Calculated properties

When an O atom (bonded to 3 In and 1 Zn; 3.45 Å from the defect) at an O vacancy (charge 0; the missing O was bonded to 1 In, 1 Ga and 2 Zn; nearest metals Ga at 1.5 Å, In at 2.0 Å, Zn at 2.1 Å, Zn at 2.8 Å and Zn at 2.9 Å) in a-InGaZnO (In:Ga:Zn = 5:1:6) is calculated with r2SCAN (remark: not checked against measurements; a learned potential made the glass; with the core hole its sign may differ), the O 1s XPS binding energy shift (initial-state approximation) referenced to the mean of all O sites in the defect-free film is -0.16 eV and the initial-state oxygen 1s core-electron binding energy minus that of the same atom without the defect is -0.28 eV.

We ran r2SCAN on an O atom (bonded to 1 Ga and 3 Zn; 3.10 Å from the defect) at an O vacancy (charge +2; the missing O was bonded to 1 In, 1 Ga and 1 Zn; nearest metals Zn at 2.4 Å, In at 2.5 Å, Ga at 2.7 Å, Zn at 3.0 Å and In at 3.2 Å) in low-density a-InGaZnO₄ (ρ = 5.53 g/cm³) (remark: not checked against measurements; a learned potential made the glass; without the cell's charged background, about 0.2 eV higher per unit of positive charge; with the core hole its sign may differ) and found that its O 1s XPS binding energy shift (initial-state approximation) referenced to the mean of all O sites in the defect-free film is 0.84 eV and its initial-state oxygen 1s core-electron binding energy minus that of the same atom without the defect is 0.27 eV.